Computed values

vdW-DF3-opt2 gives TiSe5 (space group Cmcm) a ΔE_f of -0.59 eV/atom.
DFT-r2SCAN gives Cu2LiGe (space group Fm-3m) a ΔE_f of -0.17 eV/atom.